Ta₂Nb₄As₃P₃ (P1, No. 1), hafnium incorporated on the niobium sublattice (site 3 of 4), substitution level 1/16 / GGA-PBEsol (remark: doubtful: it relaxed to a cell whose proportions differ from the given one's by over 8%) / substitution energy: -0.25 eV
Cr₂₃C₆ (Fm3̄m, No. 225), magnesium incorporated on the chromium sublattice (4-fold site), substitution level 1/23 / GGA-PBEsol / substitution energy: 1.57 eV